r²SCAN predicts that CaAgP [P-62m] has a 1D u_rms(Ca) at 0 K of 0.050 Å, a 1D u_rms(Ag) at 0 K of 0.045 Å and a 1D u_rms(P) at 0 K of 0.051 Å.
r²SCAN gives Ba2Lu2O5 [P4/mmm] a ΔE_hull of 68 meV/atom, a cohesive energy (E_coh) of 6.33 eV atom⁻¹ and a crystal density of 7.57 g/cm3.
r²SCAN gives Ca3Ga4O9 [Cmm2, #35] a refractive index for light polarized along the a axis of 1.811, a refractive index for light polarized along the b axis of 1.812 and a refractive index n_c (E ∥ c) of 1.808.
r²SCAN gives Ag2Se [Pnma, #62] a F_vib including zero-point energy at 50 K of 15 meV/atom, a F_vib including zero-point energy at 100 K of 5 meV/atom, a F_vib including zero-point energy at 200 K of -28 meV/atom, a F_vib including zero-point energy at 298 K of -74 meV/atom, a F_vib including zero-point energy at 600 K of -258 meV/atom and a F_vib including zero-point energy at 1000 K of -562 meV/atom.
r²SCAN gives MgCd2ZnTe4 [I-4] a powder SHG coefficient of 35.0 pm/V, a maximum second-order NLO coefficient d for co-polarized fundamental and SH waves of 47.8 pm/V and a nonlinear optical Miller delta δ_M of 0.181 pm/V.
r2SCAN with spin–orbit coupling gives free carriers (electrons) in Cd(CH4N2S)2(SCN)2 [P-1, #2] a thermoelectric power at 600 K and a carrier density of 1e+18 cm⁻³ of -735 uV/K, a thermoelectric power at 600 K and a carrier density of 1e+19 cm⁻³ of -537 uV/K, a thermoelectric power at 600 K and a carrier density of 1e+20 cm⁻³ of -340 uV/K and a thermoelectric power at 600 K and a carrier density of 1e+21 cm⁻³ of -147 uV/K.
r²SCAN predicts that Nd3IrO7 [Pm] (remark: has imaginary modes; without LO-TO splitting) has an ω_max(Γ) of 693 cm^-1.
r²SCAN gives Li3Al2 [R-3m] a Drude plasma frequency of 5.3 eV, an rms Fermi velocity of 0.98 ×10⁶ m/s, a logarithmic average phonon frequency ω_log of 25 meV, a coupling-weighted RMS phonon energy of 31 meV, an electron-phonon coupling constant λ times mean square phonon energy of 260 meV² and an energy below which phonons contribute 50% of the EPC constant λ of 25 meV.